[r2SCAN meta-GGA] CsRb3Au4 [R-3m]: volume = 35.6 Å³ per atom
[r2SCAN+rVV10] NiSO3·5H2O [P1]: volume = 8.1 Å³ per atom
[r2SCAN meta-GGA] ScGaHfO5 [Cmc21]: volume = 12.7 Å³ per atom
[r2SCAN+rVV10] La2BiS5 [I4/mmm]: volume = 24.2 Å³ per atom